Calculations on Sb-121 Mossbauer data on SnSbF5 (Pbcm, no. 57) with r²SCAN+rVV10 yield an isomer shift against InSb (Sb) of -6.66 mm/s, a quadrupole coupling (Sb) of 14.80 mm/s, a field gradient Vzz (Sb) of -33.8 ×10²¹ V/m² and a field gradient's asymmetry (Sb) of 0.04. Calculations on the 121Sb Mössbauer spectrum of Ni2SbAs3 (Pm) with r²SCAN yield an isomer shift against InSb (Sb) of -0.82 mm/s, a quadrupole coupling (Sb) of -4.23 mm/s, a field gradient Vzz (Sb) of 9.66 ×10²¹ V/m² and a field gradient's asymmetry (Sb) of 0.92. With r²SCAN, we obtain for Sb-121 Mossbauer data on YSbS (P4/nmm, no. 129) an isomer shift against InSb (Sb) of -0.91 mm/s, a quadrupole coupling (Sb) of 15.90 mm/s, a field gradient Vzz (Sb) of -36.3 ×10²¹ V/m² and a field gradient's asymmetry (Sb) of 0.00. Calculations on Sb-121 Mossbauer data on BaMgBiSb (barium magnesium bismuth antimonide) (I4/mmm, no. 139) with r²SCAN+rVV10 yield an isomer shift against InSb (Sb) of -1.46 mm/s, a quadrupole coupling (Sb) of 24.40 mm/s, a field gradient Vzz (Sb) of -55.7 ×10²¹ V/m² and a field gradient's asymmetry (Sb) of 0.23. Calculations on Sb-121 Mossbauer data on SrBiMnSbO6 (Pc, no. 7) with r²SCAN yield an isomer shift against InSb (Sb) of 7.46 mm/s, a quadrupole coupling (Sb) of 2.21 mm/s, a field gradient Vzz (Sb) of -5.03 ×10²¹ V/m² and a field gradient's asymmetry (Sb) of 0.34. Calculations on Sb-121 Mossbauer data on Y4SbAsSe2 (P2/m, no. 10) with r²SCAN+rVV10 yield an isomer shift against InSb (Sb) of 1.69 mm/s, a quadrupole coupling (Sb) of -0.69 mm/s, a field gradient Vzz (Sb) of 1.58 ×10²¹ V/m² and a field gradient's asymmetry (Sb) of 0.02. Calculations on Sb-121 Mossbauer data on Na3PtSb2 (sodium platinum antimonide) (Immm, no. 71) with r²SCAN+rVV10 yield an isomer shift against InSb (Sb) of 0.26 mm/s, a quadrupole coupling (Sb) of -13.38 mm/s, a field gradient Vzz (Sb) of 30.5 ×10²¹ V/m² and a field gradient's asymmetry (Sb) of 0.37. Calculations on Sb-121 Mossbauer data on K4Pu3SbTe8 (R-3m, no. 166) with r²SCAN+rVV10 yield an isomer shift against InSb (Sb) of -7.13 mm/s, a quadrupole coupling (Sb) of 1.79 mm/s, a field gradient Vzz (Sb) of -4.08 ×10²¹ V/m² and a field gradient's asymmetry (Sb) of 0.00. With r²SCAN+rVV10, we obtain for Sb-121 Mossbauer data on BaAg2SbTe4 (I222, no. 23) an isomer shift against InSb (Sb) of -4.76 mm/s, a quadrupole coupling (Sb) of -0.59 mm/s, a field gradient Vzz (Sb) of 1.34 ×10²¹ V/m² and a field gradient's asymmetry (Sb) of 0.23. Calculations on Sb-121 Mossbauer data on MgRuSb (magnesium ruthenium antimonide) (P4/nmm, no. 129) with r²SCAN yield an isomer shift against InSb (Sb) of 1.88 mm/s, a quadrupole coupling (Sb) of 6.39 mm/s, a field gradient Vzz (Sb) of -14.6 ×10²¹ V/m² and a field gradient's asymmetry (Sb) of 0.00. With r²SCAN, we obtain for the 121Sb Mössbauer spectrum of Hf4Bi2SbAs (P-3m1) an isomer shift against InSb (Sb) of 2.07 mm/s, a quadrupole coupling (Sb) of -1.20 mm/s, a field gradient Vzz (Sb) of 2.73 ×10²¹ V/m² and a field gradient's asymmetry (Sb) of 0.00.